AM05+SOC gives Nb2VSi2 (space group #127) a density of states within about 0.2 eV of the Fermi level of 0.789 states/eV per atom.